First-principles data

c-BP, substitutional copper on the boron site, with the pure elements as reservoirs / r2SCAN with HSE06 band edges + a polaron self-interaction correction (remark: not checked against measurements) / defect formation energy at mid-gap: 3.42 eV / energetically most favorable charge state, Fermi level halfway between VBM and CBM: -1 e
cubic diamond (C), substitutional nitrogen, with the pure elements as reservoirs / HSE06 (remark: not checked against measurements) / defect formation energy at mid-gap: 3.20 eV / energetically most favorable charge state, Fermi level halfway between VBM and CBM: 1 e / defect formation energy ΔH_D,q (q = +1, E_F = E_V): 0.55 eV / defect formation energy ΔH_D,q (q = 0, E_F = E_V): 4.00 eV / defect formation energy ΔH_D,q (q = -1, E_F = E_V): 8.54 eV
anatase TiO2, substitutional gallium on the titanium site, with the pure elements as reservoirs / HSE06 (remark: a hybrid suits this metal reservoir poorly; not checked against measurements) / defect formation energy at mid-gap: 5.49 eV / energetically most favorable charge state, Fermi level halfway between VBM and CBM: -1 e / defect formation energy ΔH_D,q (q = -1, E_F = E_V): 7.33 eV
hexagonal La2O3 in P-3m1, Sn on La's site, with the pure elements as reservoirs / HSE06 (remark: a hybrid suits this metal reservoir poorly; not checked against measurements) / defect formation energy at mid-gap: 5.64 eV / energetically most favorable charge state, Fermi level halfway between VBM and CBM: 1 e / defect formation energy ΔH_D,q (q = +1, E_F = E_V): 3.00 eV / defect formation energy ΔH_D,q (q = -1, E_F = E_V): 8.89 eV
hafnon (HfSiO4), substitutional zinc on the silicon site, with the pure elements as reservoirs / r2SCAN with HSE06 band edges (remark: not checked against measurements) / defect formation energy at mid-gap: 5.85 eV / energetically most favorable charge state, Fermi level halfway between VBM and CBM: -2 e
MgAl2O4 spinel, substitutional cobalt on the magnesium site, with the pure elements as reservoirs / r2SCAN with HSE06 band edges (remark: not checked against measurements) / defect formation energy at mid-gap: 3.63 eV / energetically most favorable charge state, Fermi level halfway between VBM and CBM: 0.00 e
GaAs, substitutional magnesium on the gallium site, with the pure elements as reservoirs / r2SCAN with HSE06 band edges (remark: not checked against measurements) / defect formation energy at mid-gap: -0.02 eV / energetically most favorable charge state, Fermi level halfway between VBM and CBM: -1 e
InAl7N8 in Cm, substitutional sulfur on the nitrogen site, an ordered alloy, on the 2a site with 4 Al neighbours at a mean 1.94 Å, with the pure elements as reservoirs / r2SCAN with HSE06 band edges (remark: not converged with the cell's size; not checked against measurements) / defect formation energy at mid-gap: 0.82 eV / energetically most favorable charge state, Fermi level halfway between VBM and CBM: 1 e
ZnTe, molybdenum in an interstitial position, with the pure elements as reservoirs / HSE06 (remark: a lower state may be missing; a hybrid suits this metal reservoir poorly; not checked against measurements) / defect formation energy at mid-gap: 3.85 eV / energetically most favorable charge state, Fermi level halfway between VBM and CBM: 1 e / defect formation energy ΔH_D,q (q = +3, E_F = E_V): 1.83 eV / defect formation energy ΔH_D,q (q = +2, E_F = E_V): 1.94 eV / defect formation energy ΔH_D,q (q = +1, E_F = E_V): 2.69 eV / defect formation energy ΔH_D,q (q = 0, E_F = E_V): 4.08 eV
YAl3N4 in Cm, interstitial Mg, an ordered alloy, with the pure elements as reservoirs / HSE06 (remark: a lower state may be missing; not checked against measurements) / defect formation energy at mid-gap: 0.38 eV / energetically most favorable charge state, Fermi level halfway between VBM and CBM: 2 e / defect formation energy ΔH_D,q (q = +2, E_F = E_V): -3.36 eV / defect formation energy ΔH_D,q (q = 0, E_F = E_V): 2.77 eV
InAs, substitutional aluminum on the indium site, with the pure elements as reservoirs / rev-vdW-DF2 with HSE06 band edges (remark: not checked against measurements) / defect formation energy at mid-gap: -0.66 eV / energetically most favorable charge state, Fermi level halfway between VBM and CBM: 0.00 e
CaF2 in Fm-3m, interstitial Li, with the pure elements as reservoirs / rev-vdW-DF2 with HSE06 band edges (remark: a lower state may be missing; not checked against measurements) / defect formation energy at mid-gap: -1.24 eV / energetically most favorable charge state, Fermi level halfway between VBM and CBM: 1 e